First-principles data

Task: estimate the PET-OMAD-S (machine-learned potential) result for the Sr₂CaAg₃(10-10) surface [P-3m1] (film thickness 9.3 Å).
Answer: surface energy per unit area 0.57 J m⁻²

Q: What does PBEsol0 give for tetragonal strontium hafnate [I4/mcm]?
A: The calculated largest Eg near the Fermi energy is 6.456 eV and the calculated energy gap between occupied and unoccupied states is 6.456 eV.
Measurements on SrHfO3 (cubic perovskite, Pm-3m) find a band gap of 6.1 eV.

Task: estimate the PBEsol result for Co on the Ni site (CoNi) (site 1 of 2) in Mg₂Ni₃O₈ [C2/m] (on 1 of 6 sublattice sites).
Answer: total spin magnetic moment of the cell 1 μ_B and highest spin moment of any atom 0.683 μ_B

Task: estimate the optPBE-vdW result for Al₃PAs₂ [C2] (remark: doubtful: it includes the strain energy of another functional's geometry).
Answer: formation energy -0.61 eV atom⁻¹